Simulation summary

Ta3V2TiGe3 in Amm2, no. 38, under +2.25% shear between [001] and [100] by GGA-PBEsol → net moment 0.2 μB/atom